{"compound": "Nb2TiGe2", "space_group": "P4/mbm", "system": "NM calculation", "method": "DFT (r2SCAN)", "volume per atom [Å^3/atom]": 16}
{"compound": "AlKS2", "space_group": "I-42d", "method": "HSEsol", "volume per atom [Å^3/atom]": 25}
{"compound": "K2Fe2O(AsO4)2", "space_group": "Pnma", "method": "r²SCAN+U", "crystal density [g/cm³]": 3.63, "signed distance to the hull of all other phases (positive above) [meV/atom]": -15}
{"compound": "SiNH6I", "space_group": "P21/m", "method": "PBE+D3", "enthalpy of formation [eV atom⁻¹]": -0.3}
{"compound": "BaRa2K3Sb3", "space_group": "Imm2", "method": "hybrid DFT (HSE06)", "computed energy band gap [eV]": 1.4}
{"compound": "CoK2O3", "space_group": "Cmcm", "method": "r²SCAN+U", "computed E_g (direct) [eV]": 1.87}
{"compound": "Co7Ta6 mu phase", "method": "DFT-PBE", "modulus of elasticity in shear [GPa]": 105.4, "Young's modulus [GPa]": 275}
{"compound": "MnLa2As2Se", "space_group": "Pmmn", "system": "transition: Néel", "method": "r²SCAN linear response, mean field", "mean-field Néel temperature T_N from linear-response theory [K]": 1005}
{"compound": "Hg2O", "space_group": "C2221", "method": "r²SCAN+rVV10", "crystal density [g/cm³]": 12.09, "cohesive energy [eV atom⁻¹]": 1.71}
{"compound": "palmierite-type Nb2Ba3O8", "method": "DFT-PBE", "computed E_g (direct) [eV]": 4.67}
{"compound": "Mg2RuZn", "space_group": "Fm-3m", "method": "DFT (r2SCAN)", "enthalpy of formation [eV atom⁻¹]": 0.0}
{"compound": "AuAlS2", "space_group": "R-3m", "method": "DFT (r2SCAN)", "modulus of elasticity in shear [GPa]": 33, "Young's modulus [GPa]": 88}